1. WS2 (tungsten disulfide), two-dimensional (2D) nanosheet: HSE06 electron affinity 3.56 eV
2. ZnO (zinc oxide) [No. 186]: r²SCAN ρ_calc 5.686 g/cm³, average nearest-neighbor distance ⟨d_NN⟩ 1.975 Å, cell parameter a 3.234 Å, cell length c 10.49 Å, O-site bond length averaged over the 4 nearest neighbours 1.976 Å [expt.: ZnO (zincite, P63mc): density = 5.6 g/cm³ (synthetic)]
3. RhTbSi3 [No. 107], -1.5% biaxial strain in the (001) plane: PBE magnetic moment 1.16 μB/atom
4. CoRuSi2 [No. 123], at 3 GPa: PBEsol cell parameter a 2.864 Å, cell length c 5.505 Å, ρ_calc 7.950 g/cm³, average nearest-neighbor distance ⟨d_NN⟩ 2.424 Å, minimum first-shell distance around Ru 2.501 Å, longest center-to-vertex distance in the Ru coordination polyhedron 2.864 Å
5. Hg3SSeTe [No. 44]: PBEsol formation enthalpy -0.15 eV/atom
6. AgNaCl2 [No. 38]: PET-OMAD-S (machine-learned potential) (remark: without LO-TO splitting) highest-frequency Γ mode without LO–TO splitting 210 cm⁻¹
7. B2NP [P-6m2]: rev-vdW-DF2 (remark: without LO-TO splitting) highest-frequency Γ mode without LO–TO splitting 1338 cm⁻¹
8. Co3RuGeSi3 [No. 146], +1.6% uniaxial strain along [11-20]: PET-OMat-S (machine-learned potential) strain energy 2.166 meV atom⁻¹, σ_uniaxial (tensile > 0) 3.600 GPa